First-principles data

ZrTi3Se6Te2 (space group P3m1)
functional: rev-vdW-DF2
formation energy from the elements: -1.1 eV per atom

Cl4FNa2Ti (space group No. 123)
functional: SevenNet-l3i5 (machine-learned potential)
formation energy from the elements: -2.0 eV per atom

Na2AlCoO4 (space group P2/m)
functional: r²SCAN
formation energy from the elements: -2.2 eV per atom

HLi3Se (space group No. 221)
functional: RPA@r2SCAN
formation energy from the elements: -1.0 eV per atom

Cs3TaS4 (space group I-42m)
functional: rSCAN
formation energy from the elements: -1.4 eV per atom

Mn2Co3Sn (space group P-3m1)
functional: GGA-PBEsol
formation energy from the elements: -0.1 eV per atom

C6H4F4Br2P2 (space group No. 2)
functional: PET-MAD-S 1.6+D3(BJ) (machine-learned potential)
formation energy from the elements: -0.4 eV per atom

Nb3Se8V (space group No. 187)
functional: LDA
remark: doubtful
formation energy from the elements: -0.8 eV per atom

CoPdTi2 (space group No. 123)
functional: HSE
remark: doubtful: it includes the strain energy of another functional's geometry
formation energy from the elements: -0.3 eV per atom

AgPtRu6 (space group No. 123)
functional: r2SCAN+SOC
formation energy from the elements: 0.3 eV per atom

CuNi2Sn (space group No. 123)
functional: RPA@r2SCAN
formation energy from the elements: -0.2 eV per atom

In5Pd2Zr (space group No. 139)
functional: r²SCAN
remark: doubtful: it includes the strain energy of another functional's geometry
formation energy from the elements: -0.5 eV per atom

Mo2RuTi2 (space group No. 139)
functional: HSE
remark: doubtful: it includes the strain energy of another functional's geometry
formation energy from the elements: -0.5 eV per atom

AuIn4PdSr2 (space group No. 38)
functional: r²SCAN
formation energy from the elements: -0.7 eV per atom

BGaN2 (space group No. 187)
functional: rev-vdW-DF2
formation energy from the elements: 0.1 eV per atom

W3Co2Al3 (space group P-62m)
functional: PET-OMat-S (machine-learned potential)
formation energy from the elements: 0.0 eV per atom